First-principles data

Compound  Space group  Case  Theory  Computed direct band gap [eV]
GaAl2P3  I-4m2  +2% biaxial strain in the (100) plane  rSCAN  2.048
Si$_2$GeN$_4$  No. 1  +1% uniaxial strain along [010]  HSE06@PBE  5.250